Calculations on the reaction RuCpEt(CO)2 → Ru(C5H5)Et(CO)* + CO (RuCpEt(CO)2 = dicarbonyl(cyclopentadienyl)(ethyl)ruthenium) on OH-terminated amorphous SiO₂ (4.1 OH nm⁻²) (1.45 nm² slab cell, gas phase at 10 Pa) with transition-state theory on r2SCAN+rVV10 (remark: this method missed its lab check on sticking probabilities; one patch of a glass that a learned potential made; the slab has a lower form; with estimated vibrations) yield a log10 of the net rate per site in s⁻¹ at 150 °C, ignoring competing reactions of -17.3, a log10 of the net rate per site in s⁻¹ at 250 °C, ignoring competing reactions of -14.1, a log10 of the net rate per site in s⁻¹ at 350 °C, ignoring competing reactions of -12.0 and a log10 of the net rate per site in s⁻¹ at 450 °C, ignoring competing reactions of -10.4.
Calculations on the reaction imidazole → N2C3H3* + H* (by N-H scission) on OH-terminated amorphous HfO₂ (6.7 OH nm⁻²) (1.19 nm² slab cell, gas phase at 10 Pa) with transition-state theory on optB88-vdW//r2SCAN+rVV10 (remark: r2SCAN+rVV10 missed its lab check on sticking probabilities; one patch of a glass that a learned potential made; the product can fall back, so it assumes a further step that takes 1 s; with estimated vibrations) yield a log10 of the net rate per site in s⁻¹ at 150 °C, ignoring competing reactions of -7.8, a log10 of the net rate per site in s⁻¹ at 250 °C, ignoring competing reactions of -6.6, a log10 of the net rate per site in s⁻¹ at 350 °C, ignoring competing reactions of -7.3 and a log10 of the net rate per site in s⁻¹ at 450 °C, ignoring competing reactions of -8.2.
Calculations on the reaction Mo(C6H6)2 → Mo(C6H6)* + C6H6 at a full inhibitor layer of bis(dimethylamino)dimethylsilane (bound by SiMe2(NMe2)2 + H* → SiC4H12N* + C2H7N; 1.8 per nm²) on OH-terminated amorphous Al₂O₃ (7.2 OH nm⁻²) (1.11 nm² slab cell, gas phase at 10 Pa) with transition-state theory on optB88-vdW//r2SCAN+rVV10 (remark: not checked against measurements; a structure isn't fully relaxed; from a constrained structure, not a true saddle; one patch of a glass that a learned potential made; the slab has a lower form; with estimated vibrations) yield a log10 of the net rate per site in s⁻¹ at 150 °C, ignoring competing reactions of -20.2, a log10 of the net rate per site in s⁻¹ at 250 °C, ignoring competing reactions of -15.7 and a log10 of the net rate per site in s⁻¹ at 350 °C, ignoring competing reactions of -12.6.
Calculations on the reaction Cl* + BuSH → SBu* + HCl (BuSH = butanethiol) on β-Si₃N₄(0001) terminated with 6.0 Cl/nm² and 6.0 NH/nm² (1.50 nm² slab cell, gas phase at 10 Pa) with transition-state theory on rev-vdW-DF2//r2SCAN+rVV10 (remark: this method missed its lab check on sticking probabilities) yield a log10 of the net rate per site in s⁻¹ at 150 °C, ignoring competing reactions of -19.5, a log10 of the net rate per site in s⁻¹ at 250 °C, ignoring competing reactions of -16.0, a log10 of the net rate per site in s⁻¹ at 350 °C, ignoring competing reactions of -13.7 and a log10 of the net rate per site in s⁻¹ at 450 °C, ignoring competing reactions of -12.0.
Calculations on the reaction Ru(dmbd)(CO)3 → C9H9O3Ru* + H* (by C-H scission; Ru(dmbd)(CO)3 = tricarbonyl(2,3-dimethylbutadiene)ruthenium) at a full inhibitor layer of ethanol (bound by EtOH → C2H5O* + ½ H2; 5.7 per nm²), less one molecule per cell, on bare Ru(0001) (1.57 nm² cell, gas at 10 Pa) with transition-state theory on rev-vdW-DF2//r2SCAN+rVV10 (remark: not checked against measurements; an unconfirmed saddle; assumes that the H is carried off; the inhibitors move aside, over an unknown barrier; with estimated vibrations) yield a log10 of the net rate per site in s⁻¹ at 150 °C, ignoring competing reactions of -17.6, a log10 of the net rate per site in s⁻¹ at 250 °C, ignoring competing reactions of -14.8 and a log10 of the net rate per site in s⁻¹ at 350 °C, ignoring competing reactions of -12.9.
Calculations on the reaction [S]* + Mo(MeCp)(CO)2(NO) → [S]Mo(MeCp)(CO)(NO)* + CO (Mo(MeCp)(CO)2(NO) = dicarbonyl(methylcyclopentadienyl)(nitrosyl)molybdenum) at a full inhibitor layer of butanethiol (bound by BuSH → C4H9* + S* + ½ H2; 2.7 per nm²) on bare W(110) (1.48 nm² cell, gas at 10 Pa) with transition-state theory on r2SCAN+rVV10 (remark: not checked against measurements; with estimated vibrations) yield a log10 of the net rate per site in s⁻¹ at 150 °C, ignoring competing reactions of -15.9, a log10 of the net rate per site in s⁻¹ at 250 °C, ignoring competing reactions of -13.9 and a log10 of the net rate per site in s⁻¹ at 350 °C, ignoring competing reactions of -12.4.